PBEsol gives O3SSr in P21/m, monoclinic a mean distance from S to its 3 nearest neighbours of 1.544 Å.
PBE+D3(BJ) gives Sn2TeSSe2 in P2/m (2 + 2 superlattice) a mean distance from S to its 3 nearest neighbours of 2.646 Å and a mean distance from Te to its 3 nearest neighbours of 2.906 Å.
rev-vdW-DF2 gives GeSSeSn in Pm, monoclinic a mean distance from S to its 3 nearest neighbours of 2.579 Å.
PBE+D3(BJ) predicts that S4SnV in P2/m, monoclinic has a mean distance from S to its 3 nearest neighbours of 2.477 Å.
rev-vdW-DF2 predicts that Ge2SSe2Sn2Te in Pm, monoclinic (superlattice period 3 + 3) has a mean distance from S to its 3 nearest neighbours of 2.625 Å and a mean distance from Te to its 3 nearest neighbours of 2.843 Å.